Formula, Functional, Remark, Reaction barrier measured from the adsorbed reactant [eV]
the reaction CH2CCHC(CH2)O* → CH2C(O)CHCCH* + H* on Mo(110), rev-vdW-DF2, this method missed its lab check, 0.40
Ru(C₂H₅)(ads) → Ru(ads) + C₂H₅(ads) on Ru(0001), r2SCAN+rVV10//rev-vdW-DF2, the same calculation in rev-vdW-DF2 missed its lab check, 0.51